First-principles data

* interstitial O near the interface of HfSiO4 on Si(001), 0.5 Å into the Si from interface 2, the lower (001) face of Si against HfSiO4, bonded to 2 Si at charge 0: TASK (remark: one site in one model; shallow levels aren't counted) thermodynamically stable charge state across the entire band gap of Si 0.00 e
* an N dangling bond (backed by two Si) with added CH3 near the interface of nitrided SiO2 on Si(001), 2.0 Å into the amorphous SiO2 from interface 2: HSE06 (remark: one site in one model; shallow levels aren't counted; a lower structure may be missing) thermodynamically stable charge state across the entire band gap of Si 0.00 e
* Si on Hf's site near the interface of HfO2 on Si(001), 2.4 Å into amorphous HfO₂ from interface 2, the lower (001) face of Si against HfO₂, site bonded to 7 O: HISS (remark: one site in one model; shallow levels aren't counted) thermodynamically stable charge state across the entire band gap of Si 0.00 e